Computed values

1. reaction CH₃CH* + O* → CH₂CH* + OH* on the Rh(111) surface: harmonic transition-state theory on rev-vdW-DF2 (remark: this method missed its lab check on barriers) log10 of the forward rate constant in s⁻¹ (200 °C, per site at unit coverages) -0.7, log10 of the forward rate constant in s⁻¹ (300 °C, per site at unit coverages) 1.6, log10 of the forward rate constant in s⁻¹ (400 °C, per site at unit coverages) 3.3, log10 of the backward rate constant in s⁻¹ (300 °C, per site at unit coverages) 3.5
2. CH₃CH* → CH₃* + CH* on Ru(101̄5): harmonic transition-state theory on optB88-vdW//rev-vdW-DF2 (remark: the same calculation in rev-vdW-DF2 missed its lab check on barriers) log10 of the forward rate constant in s⁻¹ (200 °C) 3.2, log10 of the forward rate constant in s⁻¹ (300 °C) 4.9, log10 of the forward rate constant in s⁻¹ (400 °C) 6.1, log10 of the backward rate constant in s⁻¹ (300 °C, per site at unit coverages) -0.3
3. decomposition of surface-bound MoO(OH)Br₂ to surface-bound MoO₂Br₂ and hydrogen adatom on Mo(110): harmonic transition-state theory on RPBE//rev-vdW-DF2 log10 of the forward rate constant in s⁻¹ (200 °C) 9.5, log10 of the forward rate constant in s⁻¹ (300 °C) 10.1, log10 of the forward rate constant in s⁻¹ (400 °C) 10.6, log10 of the backward rate constant in s⁻¹ (300 °C, per site at unit coverages) 0.2
4. reaction Ir(MeCp)(cod)* → Ir(cyclo[C(CH2)CHCHCHCH])(cod)* + H* on Ir(211), cod: 1,5-cyclooctadiene: harmonic transition-state theory on optB88-vdW//rev-vdW-DF2 (remark: the same calculation in rev-vdW-DF2 missed its lab check on barriers) log10 of the forward rate constant in s⁻¹ (200 °C) 7.0, log10 of the forward rate constant in s⁻¹ (300 °C) 8.0, log10 of the forward rate constant in s⁻¹ (400 °C) 8.8, log10 of the backward rate constant in s⁻¹ (300 °C, per site at unit coverages) -0.2, log10 of the reaction probability per collision from the gas (300 °C) 0.0
5. the reaction SiICH3* → CH3* + SiI* on Si-terminated Mo3Si(110): harmonic transition-state theory on RPBE//rev-vdW-DF2 log10 of the forward rate constant in s⁻¹ (200 °C) -3.4, log10 of the forward rate constant in s⁻¹ (300 °C) -0.6, log10 of the forward rate constant in s⁻¹ (400 °C) 1.4, log10 of the backward rate constant in s⁻¹ (300 °C, per site at unit coverages) 0.4
6. *CH₃Br → *CH₃ + *Br on C54-TiSi₂(111) (Si-terminated): harmonic transition-state theory on r²SCAN+rVV10//rev-vdW-DF2 (remark: the same calculation in rev-vdW-DF2 missed its lab check on barriers) log10 of the forward rate constant in s⁻¹ (200 °C) 3.7, log10 of the forward rate constant in s⁻¹ (300 °C) 5.3, log10 of the forward rate constant in s⁻¹ (400 °C) 6.4, log10 of the backward rate constant in s⁻¹ (300 °C, per site at unit coverages) -6.4, log10 of the reaction probability per collision from the gas (300 °C) -6.5
7. the reaction CH2CO* → CH2C* + O* on Cu(111): harmonic transition-state theory on rev-vdW-DF2 (remark: this method missed its lab check on barriers) log10 of the forward rate constant in s⁻¹ (200 °C) -2.1, log10 of the forward rate constant in s⁻¹ (300 °C) 0.3, log10 of the forward rate constant in s⁻¹ (400 °C) 1.9, log10 of the backward rate constant in s⁻¹ (300 °C, per site at unit coverages) 6.2, log10 of the reaction probability per collision from the gas (300 °C) -12.3